DFT results

With DFT-PBEsol, we obtain for stannite Ag2ZnSiS4 (remark: doubtful) a mean high-frequency relative permittivity of 6.940, a lattice thermal conductivity (κxx + κyy + κzz)/3 at 300 K of 1.249 W/(m K), a lattice contribution to the thermal conductivity normal to the c axis at 300 K of 1.403 W/(m K), a c-axis lattice thermal conductivity at 300 K of 0.940 W/(m K), an orientation-averaged phonon thermal conductivity at 300 K for isotopically pure material of 1.257 W/(m K) and a directionally averaged long-wavelength refractive index of 2.635.
Calculations on In2BP3 [I-4m2] with AM05 (remark: doubtful: the gap is so narrow that the bands may be inverted) yield an electron effective mass m* of 0.28 mₑ.
With B1WC, we obtain for BaLuF5 [P4/mmm] a calculated electronic band gap of 8.37 eV.
Calculations on Sr2Ca2Cd2P2BiSb [Cm] (at the lattice parameters of Sr2Ca2Mg2P2BiSb) with DFT-HSE06 yield a lowest zone-center optical phonon frequency (negative if imaginary) of 42.97 1/cm.
With DFT-PBEsol, we obtain for GeCu2O4 [C2/c] (+1.2% uniaxial deformation along [100]) (remark: without LO-TO splitting) a top zone-centre optical mode of 721 1/cm.
Calculations on NbW2S4Te2 [Cm] (at 4.5 GPa) with r2SCAN+rVV10 yield an electronic DOS in a window of about ±0.2 eV centered on the Fermi energy of 0.380 states/eV per atom.
Calculations on CdLiVO4 [Cmcm] (5 GPa) with PBEsol+U yield a volume per atom of 11.8 Å³ per atom.
Calculations on Cd2SnGeP4 [I-4] (+1.2% biaxial strain in the (100) plane) with DFT-HSE06 yield a calculated lowest direct bandgap of 1.355 eV, an energy relative to the unstrained structure of 2.115 meV per atom and an average in-plane stress (σxx + σyy)/2 (tensile > 0) of 1.165 GPa.
Calculations on Rb2PdAsP [P21/m] with rMS-RPBEl yield a mixing enthalpy with respect to Cmcm Rb2PdP2 and Cmcm Rb2PdAs2 of 8.538 meV per atom.
With DFT-PBEsol, we obtain for Ti2AlN [P63/mmc] ((0001)-plane biaxial strain: -0.5%) a volume per atom of 12.8 Å³ per atom.
Calculations on Mg2La3Ga [Cmmm] with DFT-PBEsol yield a volume per atom of 28.2 Å³ per atom.
With DFT-PBEsol, we obtain for Ca2PdPt3 [R-3m] a volume per atom of 18.3 Å³ per atom.